Calculated properties

BiIO6 in R-3, #148 by r2SCAN+rVV10 -> formation enthalpy -0.47 eV per atom
Mg3NF3 in Pm-3m by r2SCAN -> formation enthalpy -2.81 eV per atom
pyrochlore Cd2Sb2O7 by r2SCAN -> formation enthalpy -1.55 eV per atom
CsYSe2 in P63/mmc, #194 by r2SCAN+rVV10 -> formation enthalpy -2.05 eV per atom
Li3InO3 in P-31m, #162 by r2SCAN -> formation enthalpy -1.90 eV per atom
Cs8Sb2O9 in C2/m, #12 by r2SCAN -> formation enthalpy -1.59 eV per atom
La2Tl in I4/mmm by PBE -> formation enthalpy -0.26 eV per atom
LaHoAl4 in P6/mmm by r2SCAN -> formation enthalpy -0.53 eV per atom
Rb2PtI4Cl2 in I4/mmm, #139 by HSE06 -> formation enthalpy -1.03 eV per atom
Th2AuGe3 in Imm2 by r2SCAN+rVV10 -> formation enthalpy -0.70 eV per atom
TlBiCl6 in C2, #5 by vdW-DF3-opt2 -> formation enthalpy -0.98 eV per atom
CsY2Te3 in P-3m1, #164 by PBE -> formation enthalpy -1.39 eV per atom
CoBe3Al2 in Pmna, #53 by r2SCAN -> formation enthalpy -0.27 eV per atom
LaBO3 in R-3c, #167 by r2SCAN+rVV10 -> formation enthalpy -3.31 eV per atom
monoclinic LaTaO4 by r2SCAN -> formation enthalpy -3.52 eV per atom
Zr2SnH3 in P-3m1, #164 by r2SCAN -> formation enthalpy -0.50 eV per atom
CaSiN2 in P212121, #19 by r2SCAN -> formation enthalpy -1.43 eV per atom
CeIr in Cmcm, #63 by r2SCAN+rVV10 -> formation enthalpy -0.81 eV per atom
LaRuIn in P-62m, #189 by r2SCAN -> formation enthalpy -0.39 eV per atom
Ni3B in I-4, #82 by r2SCAN -> formation enthalpy -0.20 eV per atom [lab value: Ni3B (orthorhombic, Pnma): formation enthalpy = -88.9 kJ/mol (298 K)]
Hf2S in P-3m1, #164 by r2SCAN -> formation enthalpy -1.14 eV per atom
Zr3Cu4Si4 in Immm, #71 by r2SCAN -> formation enthalpy -0.62 eV per atom
Nb3CuPb in P4/nmm, #129 by r2SCAN -> formation enthalpy 0.10 eV per atom
Mg2Cu2ZnGe in C2/m by r2SCAN -> formation enthalpy -0.15 eV per atom